Crystal & Symmetry & Case & Theory & Remark & Fermi-contact hyperfine coupling a for silicon-29 [MHz] & Axial component b of the ²⁹Si hyperfine tensor (A∥ = a + 2b) [MHz] \\
\hline
β-Si3N4 & P63/m & interstitial Ta atom, charge -2, spin 1/2, about C1 symmetry, nucleus: Si with 4 N at 1.80 to 1.95 Å and 1 Ta at 2.46 Å, 2.46 Å from the atom with the most spin & DD-PBE0 on HSE06 geometries & a lower, rearranged state exists; the isotropic part lacks core polarization & 30.7 & 1.21 \\
4H-SiC & - & defect pair of Mg replacing Si and an interstitial H atom, 4H polytype, charge 0, spin 1/2, on the quasi-cubic site of Si, about C1 symmetry, nucleus: Si with 4 C at 1.86 to 1.91 Å, 1.87 Å from the atom with the most spin & PBEsol on HSE06 geometries & the isotropic part lacks core polarization & 14.0 & -0.01 \\
diamond cubic Si & - & defect pair of C on a lattice site and Zn on a lattice site, charge 0, spin 1, about C3v symmetry, nucleus: Si with 3 Si at 2.35 Å and 1 Zn at 2.55 Å, with the most spin, mean of 3 alike & PBEsol on HSE06 geometries & the isotropic part lacks core polarization & -42.1 & -10.7 \\
quartz (SiO2) & P3221 & defect pair of C replacing Si and F replacing O, charge 0, spin 1/2, about C1 symmetry, nucleus: Si with 4 O at 1.61 to 1.64 Å, 2.66 Å from the atom with the most spin & PBEsol on HSE06 geometries & the isotropic part lacks core polarization & -7.48 & -1.70 \\